Calculated properties

With r2SCAN, we obtain for a Pb-for-Be substitution (Pb_Be) in alpha-beryllia a Bader charge of the Pb atom in charge state +2 of 2.10 e, a Bader charge of the Pb atom in charge state +1 of 1.66 e, a Bader charge of the Pb atom in charge state 0 of 1.31 e, a Bader charge of the Pb atom in charge state -1 of 0.74 e, a Bader charge of the Pb atom in charge state -2 of 0.08 e and a Bader charge of the Pb atom in charge state -4 of -1.22 e.